Simulation summary

At the DFT-LDA level, Pb3Cd (Pm-3m, no. 221) (remark: doubtful: it includes the strain energy of another functional's geometry) shows a ΔH_mix from the Fm-3m end members Pb and Cd of 50.49 meV/atom.
At the MACE-MPA-0 (machine-learned potential) level, PbCd (P4/mmm, no. 123) (remark: doubtful: the cell and its end members may not have kept one structure) shows a ΔH_mix from the Fm-3m end members Pb and Cd of 46.22 meV/atom.